Calculated properties

formula	symmetry	case	method	remark	result
ZB GaAs	-	interstitial Cl atom, q = +1	HSE06	from a small supercell, whose images affect the defect strongly; rough, as an atom is too loosely held to be harmonic	on-site force constant of Cl along the softest direction 0.8 eV/Å²; Cl self-force constant in the principal direction of intermediate stiffness 5.6 eV/Å²; on-site IFC of Cl (stiffest axis) 18.9 eV/Å²
substitutional S on the O site near the interface of amorphous HfO2 on monolayer WS2	-	layer: amorphous HfO2, distance from interface 1: 0.7 Å, bonded atoms: 2 Hf	r2SCAN+rVV10	one site in one model; shallow levels aren't counted	ground-state charge for an electron chemical potential at the VBM of monolayer WS2 2 e; lowest-energy charge state when the Fermi level is at the conduction band edge of the WS2 monolayer 0.00 e
single Ta adatom on monolayer h-BN	-	-	transition-state theory on HSE06//r2SCAN+rVV10 with r2SCAN+rVV10's prefactor	the same calculation in r2SCAN+rVV10 missed its lab check on barriers; functionals disagree on its spin	surface-diffusion hop rate per path, lowest-barrier direction, 25 °C 2.8e+07 s⁻¹; surface-diffusion hop rate per path, lowest-barrier direction, 100 °C 2e+08 s⁻¹; surface-diffusion hop rate per path, lowest-barrier direction, 250 °C 1.8e+09 s⁻¹; surface-diffusion hop rate per path, lowest-barrier direction, 400 °C 6.4e+09 s⁻¹
Si	Fd-3m	interstitial Al at the 90° Shockley partial, Burgers vector 1/6⟨112⟩, line along ⟨110⟩, glide plane (111), core structure: glide set, with the single-period reconstruction, one defect per 15.4 Å of line	HSE06 on r2SCAN geometries	not checked against measurements	stable q (core site, E_F − E_V = E_g/2) 1 e; most stable charge state in the bulk with the Fermi level at mid-gap 1 e; ε(+1/0) − E_VBM,bulk at the core 0.59 eV; ε(0/-1) − E_VBM,bulk at the core 0.72 eV; charge transition level ε(+2/+1) in the bulk, relative to the VBM 0.22 eV
H-terminated Ge(110) (one H per surface Ge atom)	-	etch step (*Ge)Ge(OH)3 + H2O(g) + NH3(g) → *GeH + Ge(OH)4(g) + NH3(g) (H2O breaking the last Ge-Ge back bond, with NH3 as the proton's relay; once the site has reacted with 2 H2O), computational cell spanning 1.36 nm² in the surface plane	r2SCAN+rVV10	its k-points omit Γ, so the gap may be too wide; may include the relief of strain in an etched pit	highest occupied orbital energy ε_HOMO of the slab relative to E_vac (post-step, any volatile product removed) -5.01 eV; slab LUMO energy vs. vacuum after reaction, with any gas-phase product removed -2.83 eV
TiN(001)/m-HfO2(010)/TiN(001) stack	-	interstitial O (2.3 Å into the electrode from the electrode's outer plane; nearest its centre are O at 0.0 Å, Ti at 2.1 Å and Ti at 2.1 Å) in a stack	PBEsol on r2SCAN geometries	atoms' shifts narrowly missed their lab check; one small model of the interface; the stack has a lower, rebuilt form; includes a wider rearrangement of the stack; atoms move off their sites	defect-induced initial-state N 1s binding-energy shift averaged over 2 atoms 2.9 Å from the defect center (lower-valued of 2 site types at that distance) -0.05 eV; initial-state contribution to the defect-induced N 1s binding-energy shift ΔE_B, averaged over 4 atoms 2.9 Å from the defect center (algebraically higher of 2 distinct shifts at that distance) 0.04 eV; defect-induced initial-state N 1s core-level shift for one atom 3.0 Å from the defect center 0.08 eV; initial-state ΔBE(N 1s) due to the defect (avg. of 2 atoms, 3.1 Å from defect center) -0.03 eV
monolayer-H-terminated diamond(111) (one H per top C)	-	surface C atom (bonded to 3 C, and to Si of the adsorbate; 0.1 Å above the adsorbate-free surface's top heavy atom) beside the adsorbed product of the step C-H* + SiMe3(NMe2) → C-SiMe3* + HNMe2, coverage = 1.14/nm2	r2SCAN+rVV10	the product may have lower forms	C–C bond length 1.56 Å; C–Si(ads) bond length 2.06 Å
gas-phase ligand exchange Ta((CH3)3CN)(N(CH3)2)3 + Si2H6 → TaH((CH3)3CN)(N(CH3)2)2 + CH3N(CH3)SiH2SiH3	-	-	ωB97M-V//ωB97X-D3(BJ)	not checked against measurements	reaction free energy ΔG at 200 °C and 1 bar 26.2 kJ/mol; reaction free energy ΔG at 300 °C and 1 bar 21.7 kJ/mol; reaction free energy ΔG at 400 °C and 1 bar 17.3 kJ/mol
elementary step Ir(acac)3* → Ir(CH3C(O)CC(CH3)O)(acac)2* + H* on Ir(211) with 5.5 NH nm⁻² preadsorbed	-	1.82 nm² cell, acac: acetylacetonate	harmonic transition-state theory on RPBE//rev-vdW-DF2	the layer rearranges into a higher form than its reference, and a lower one may exist; the search may have missed a lower arrangement of the layer; any barrier to entering the layer is left out; may be too fast, as any rise to the separated fragments isn't counted	base-10 logarithm of the reaction probability per incident gas molecule at 300 °C, if not blocked by the layer -33.2
cubic ordered Ga0.25Al0.75P	P-43m, no. 215	Pd at the Al position, chemically ordered alloy	r2SCAN	this charge state isn't settled	shortest Pd–P separation, defect charge +1 2.33 Å; Δr(Pd) from the lattice site, q = +1 0.18 Å; shortest Pd–P separation, defect charge 0 2.38 Å; Δr(Pd) from the lattice site, q = 0 0.01 Å; shortest Pd–P separation, defect charge -1 2.37 Å; Δr(Pd) from the lattice site, q = -1 0.10 Å
cubic NiSi2	Fm-3m, no. 225	Co diffusing by the vacancy mechanism, initial configuration Co on Si site plus V(Si), ground-state pair has Co shifted to the Ni site	optB86b-vdW on r2SCAN geometries	the same calculation in r2SCAN missed its lab check; an upper bound	diffusion activation energy at constant vacancy concentration 1.54 eV
tetragonal Al2Cu	I4/mcm, no. 140	Y diffusing by the vacancy mechanism, substitutional on the Al site, paired with V_Al	PBEsol on r2SCAN geometries	not checked against measurements; an upper bound; activation energies built on it missed their lab check	barrier to migration parallel to the (110) plane 2.12 eV; upper bound on the migration barrier for three-dimensional diffusion 2.62 eV; highest saddle-point energy for solute jumps, relative to the most stable solute–vacancy pair 1.76 eV